First-principles data

optB88-vdW//rev-vdW-DF2 predicts that SiH2I2* → SiHI2* + H* on the Si-terminated tetragonal WSi2(112) surface (remark: not checked against measurements) has a reaction energy for separately adsorbed reactants and products of -1.31 eV. rev-vdW-DF2 gives the H-transfer step from adsorbed CH2OH to the Cu(111) surface, CH2OH* → CHOH* + H* (remark: not checked against measurements) a reaction energy for separately adsorbed reactants and products of 0.42 eV. RPBE//rev-vdW-DF2 gives the reaction Rh(acac)* + O* → Rh* + CH3C(O)2CHC(CH3)O* on Rh(211) (acac: acetylacetonate) (remark: this method puts whole depositions too far uphill) a reaction energy for separately adsorbed reactants and products of 1.51 eV. optB88-vdW//rev-vdW-DF2 predicts that C2H2_ad → 2 CH_ad on N/Ti-terminated TiN(100) (remark: not checked against measurements) has a reaction energy for separately adsorbed reactants and products of 1.06 eV. optB88-vdW//rev-vdW-DF2 predicts that the reaction SiH2F* → SiH2* + F* on Si-terminated PtSi(011) (axes b < a < c) (remark: not checked against measurements) has a reaction energy for separately adsorbed reactants and products of -0.29 eV. optB88-vdW//r2SCAN+rVV10 predicts that the reaction MoO2Cl2 → MoO2Cl* + Cl* on amorphous MoO3, OH coverage 4.1 nm⁻² (native MoOx model) (1.46 nm² cell) (remark: not checked against measurements; one patch of a glass that a learned potential made; the product isn't quite the equation's) has a reaction energy to the adsorbed products, relative to the separated reactants of -0.61 eV. optB88-vdW//rev-vdW-DF2 gives the reaction RhH* + H* → Rh* + H2* on Si-terminated MnP-type RhSi(011) (axes b < a < c) (remark: this method puts whole depositions too far uphill) a reaction energy for separately adsorbed reactants and products of 0.65 eV. RPBE//r2SCAN+rVV10 gives the reaction H2O(g) → OH* + H* (dissociative adsorption; OH goes to the Al atom and H to the N atom) at two top atoms that surface each other across a trough (bare Al and bare N) on bare AlN(10-10) (1.23 nm² cell) (remark: not checked against measurements) a reaction energy from separated reactants to product of -2.28 eV. optB88-vdW//rev-vdW-DF2 predicts that BHOH* dissociation into BH* and OH* on Mo(321) (remark: not checked against measurements) has a reaction energy for separately adsorbed reactants and products of -0.62 eV. optB88-vdW//rev-vdW-DF2 gives loss of one H atom from adsorbed CH3C(CH2)C(CH2)CH2 to the surface, forming CH2C(CH2)C(CH2)CH2* and H*, on Al-terminated RuAl(100) (remark: not checked against measurements) a reaction energy for separately adsorbed reactants and products of -0.20 eV. r2SCAN+rVV10 gives the reaction O-[C3H9Si]* + MoCl5 → O-MoCl4* + [C3H9Si]Cl at a full inhibitor layer of (dimethylamino)trimethylsilane (bound by SiMe3(NMe2) + H* → SiC3H9* + C2H7N; 2.0 per nm²) on OH/NH-covered β-Si3N4(0001), with 6.0 OH nm⁻² and 6.0 NH nm⁻² (1.50 nm² cell) (remark: not checked against measurements; the separated products may be too high; the slab has a lower form) a reaction energy from the separated reactants to the separated products of 0.24 eV. rev-vdW-DF2//r2SCAN+rVV10 predicts that the reaction Ru(chd)(CO)3 → Ru(chd)(CO)3* (between the inhibitors; Ru(chd)(CO)3 = tricarbonyl(1,3-cyclohexadiene)ruthenium) at a full inhibitor layer of (dimethylamino)trimethylsilane (bound by SiMe3(NMe2) → SiC5H14N* + ½ H2; 1.9 per nm²) on clean Ru(0001) surface (1.57 nm² cell) (remark: not checked against measurements; the inhibitors move aside, over an unknown barrier) has a reaction energy to the adsorbed products, relative to the separated reactants of -2.47 eV. rev-vdW-DF2 predicts that the cleavage of adsorbed C2H4 into 2 surface-bound CH2 fragments on the Si-terminated (210) facet of TiSi (unit cell with b < c < a) (remark: not checked against measurements) has a reaction energy for separately adsorbed reactants and products of -0.31 eV. optB88-vdW//rev-vdW-DF2 predicts that loss of one H atom from adsorbed CHCHCHC to the surface, forming CHCHCC* and H*, on Si-terminated CoSi2(111) (remark: not checked against measurements) has a reaction energy for separately adsorbed reactants and products of 0.60 eV. rev-vdW-DF2 gives CCCHCO* dissociation into CHCC* and CO* on Co(0001) (remark: not checked against measurements) a reaction energy for separately adsorbed reactants and products of -0.33 eV. HSE06-D3(BJ)//r2SCAN+rVV10 with a ωB97M-V cluster correction predicts that the etch step (*Si)GeH2(OH) → *SiH + GeH(OH)(g) (GeH(OH) leaving) on H-Si(111) surface with each top Si atom singly terminated (1.15 nm² cell) (remark: not checked against measurements) has a reaction energy (to the adsorbed products, before desorption) of 1.00 eV. r2SCAN+rVV10 gives the reaction SiCl2* → SiCl* + Cl* (decomposition of an adsorbed fragment; the group's Cl moves to a surface Si atom that is two bonds from its site) bridging the two atoms of one dimer (Si and Si) on otherwise bare Si0.5Ge0.5(001)-2×1 surface, biaxially strained by −2.0% to match the in-plane lattice of Si (2.36 nm² cell) (remark: not checked against measurements; one random arrangement of the alloy) a reaction energy (negative = exothermic) of -0.02 eV and a reaction energy into the product at the optimal site identified of -0.08 eV. rev-vdW-DF2 gives the reaction AlH2(Cp)* → AlH2* + (Cp)* on Al/Co-terminated CoAl(110) (remark: this method puts whole depositions too far uphill) a reaction energy for separately adsorbed reactants and products of 0.27 eV. RPBE//rev-vdW-DF2 gives Al(CH3)3* → Al(CH3)2* + CH3* on the Al/Sc-terminated Al3Sc(111) surface with 16.4 preadsorbed Al atoms/nm² (1.16 nm² cell) (remark: this method puts whole depositions too far uphill; the surface itself rearranges; an adsorbed state may be short-lived; the layer rearranges into a lower form than its reference) a reaction energy for separately adsorbed reactants and products of -0.17 eV. r2SCAN+rVV10 predicts that the etch step *Ga + *OH + HI(g) → *Ga-I + H2O(g) (HI turning OH into H2O) on GaAs(110), with one OH on each top Ga and one H on each top As (1.35 nm² cell) (remark: not checked against measurements; the surface is metastable, as it has a lower form) has a reaction energy from the separated reactants to the separated products of -1.03 eV, a reaction energy before product desorption, relative to the separated reactants of -1.58 eV and a product desorption energy of 0.55 eV. RPBE//rev-vdW-DF2 gives the reaction cyclo[C(CCH)CCHCHCH]* → cyclo[C(C)CCHCHCH]* + CH* on Al/Ni-terminated NiAl(110) (remark: not checked against measurements) a reaction energy for separately adsorbed reactants and products of 0.80 eV. optB88-vdW//rev-vdW-DF2 gives the reaction Al(CH3)* → Al* + CH3* on Al-terminated γ-TiAl(110) (remark: this method puts whole depositions too far uphill) a reaction energy for separately adsorbed reactants and products of 1.08 eV. r2SCAN+rVV10//rev-vdW-DF2 gives the loss of SiCl3 from cyclo[C(CH2CH3)(SiCl3)CHCHCHCH](a) to give EtCp(a) + SiCl3(a) on NiSi2 (Si-terminated (111) surface) (remark: not checked against measurements) a reaction energy for separately adsorbed reactants and products of -0.92 eV. rev-vdW-DF2//r2SCAN+rVV10 gives the reaction Al (adatom) + Ga (top layer) → Al (top layer) + Ga (adatom) (an adatom's exchange into the top layer) on clean GaP(110) (1.25 nm² cell) (remark: not checked against measurements) a reaction energy (negative = exothermic) of -0.71 eV. rev-vdW-DF2//r2SCAN+rVV10 predicts that the reaction OH* + Hacac → acac* + H2O (Hacac = acetylacetone (enol)) on disordered RuO2 layer on Ru(0001), with 3.8 OH per nm² (a model of ruthenium's native oxide) (1.57 nm² cell) (remark: not checked against measurements; its electronic state is in doubt; one patch of a glass that a learned potential made) has a reaction energy to the adsorbed products, relative to the separated reactants of -0.35 eV, a reaction energy from the separated reactants to the separated products of -0.09 eV and a desorption energy of the gaseous by-product of 0.26 eV. rev-vdW-DF2 on r2SCAN+rVV10 geometries predicts that the reaction As-Se + H2O → As-OH + H-Se of one molecule with one As-Se bond in amorphous As2Se3 network (at one 2.43 Å bond picked as typical, with the attacked As bonded to 3 Se, and the leaving Se to 2 As at an angle of 98° to the bond) (remark: the same calculation in r2SCAN+rVV10 missed its lab check on reaction energies; a learned potential made the glass) has an energy of the product minus that of the free molecule plus the empty glass of 0.79 eV. r2SCAN+rVV10 predicts that the reaction Hf(NMe2)4 → Hf(NMe2)3* + NMe2* (Hf(NMe2)4 = tetrakis(dimethylamido)hafnium) at a full inhibitor layer of isopropanol (bound by iPrOH → C3H7O* + ½ H2; 4.0 per nm²), less one molecule per cell, on bare W(110) (1.48 nm² cell) (remark: not checked against measurements; a product has no bond to the surface, and might desorb; includes a rearrangement of the surface; the inhibitors move aside, over an unknown barrier) has a reaction energy to the adsorbed products, relative to the separated reactants of -1.10 eV. rev-vdW-DF2 predicts that the dissociation of CH3Br* into CH3* and Br* on N-terminated ε-TaN(10-11) (remark: not checked against measurements) has a reaction energy for separately adsorbed reactants and products of -2.39 eV. RPBE//rev-vdW-DF2 predicts that the formation of cyclo[C(CH2CH3)(Si)CHCHCHCH]* and Cl* from cyclo[C(CH2CH3)(SiCl)CHCHCHCH]* on the Si termination of IrSi(011) (lattice constants b < a < c) (remark: not checked against measurements) has a reaction energy for separately adsorbed reactants and products of -0.34 eV. r2SCAN+rVV10 gives the reaction Si-O + HF → Si-F + H-O of one molecule with one Si-O bond in B- and P-doped silica glass with B:P:Si = 3:2:14 (simulated as Si28B6P4O75) (at one 1.61 Å bond picked as typical, with the attacked Si bonded to 4 O, and the leaving O to 2 Si at an angle of 137° to the bond) (remark: this method missed its lab check on reaction energies; the glass is a bond-switching model) an energy of the product minus that of the free molecule plus the empty glass of -0.20 eV. ωB97M-V//r2SCAN+rVV10 gives the reaction [C2H3O2]* + Ru(dmpd)2 → dmpd* + [C2H3O2]Ru(dmpd) (Ru(dmpd)2 = bis(2,4-dimethylpentadienyl)ruthenium) at a full inhibitor layer of acetic acid (bound by AcOH + OH* → C2H3O2* + H2O; 0.7 per nm²) on methylated amorphous SiO2 as a model for SiOCH, with 2.8 Si–CH3 nm⁻² and 1.4 OH nm⁻² (1.45 nm² cell) (remark: not checked against measurements; one patch of a glass that a learned potential made; the slab may have a lower form) a reaction energy from the separated reactants to the separated products of 1.55 eV. optB88-vdW//rev-vdW-DF2 predicts that Cp–SiI2 bond scission in adsorbed cyclo[CH(SiI2)CHCHCHCH] on Ni-terminated δ-Ni2Si(100) (both fragments adsorbed, axes b < a < c) (remark: not checked against measurements; a bond is so stretched that an adsorbate may be little more than its pieces) has a reaction energy for separately adsorbed reactants and products of 0.01 eV.